Simulation summary

CaAu2Sb2 in No. 11
functional: r2SCAN+rVV10
mean atoms-in-molecules (AIM) charge on Ca: 1.47 e
mean atoms-in-molecules (AIM) charge on Au: -0.72 e
mean atoms-in-molecules (AIM) charge on Sb: -0.02 e

NaYGeCl6 in No. 163
functional: r2SCAN+rVV10
mean atoms-in-molecules (AIM) charge on Na: 0.89 e
mean atoms-in-molecules (AIM) charge on Y: 2.18 e
mean atoms-in-molecules (AIM) charge on Ge: 1.20 e
mean atoms-in-molecules (AIM) charge on Cl: -0.71 e

MoCo3Ga2 in P4/mmm
functional: DFT-r2SCAN
mean atoms-in-molecules (AIM) charge on Mo: 0.45 e
mean atoms-in-molecules (AIM) charge on Co: -0.33 e
mean atoms-in-molecules (AIM) charge on Ga: 0.27 e

RbNiRhS3 in P21/m
functional: DFT-r2SCAN
mean atoms-in-molecules (AIM) charge on Rb: 0.82 e
mean atoms-in-molecules (AIM) charge on Ni: 0.66 e
mean atoms-in-molecules (AIM) charge on Rh: 0.60 e
mean atoms-in-molecules (AIM) charge on S: -0.69 e